Calculated properties

- Pt(111) slab with a p(2×2) array of O adatoms in threefold fcc positions (¼ monolayer), surface Pt atom (bonded to 9 Pt, and to N of the adsorbate; 1.1 Å below the adsorbate-free surface's top heavy atom) beside reacted pyridine (split into C5H4N (on O and Pt) and H (on Pt)), surface concentration Γ = 0.94 nm⁻²: RPBE ΔSCF on r²SCAN+rVV10 geometries (remark: its lab check passed, but had no case like this; other products may be lower) Pt 4f7/2 core-level binding energy relative to EF (calibrated against one experimental peak) 71.25 eV, Pt 4f7/2 relative binding energy (substrate line set to zero) 0.19 eV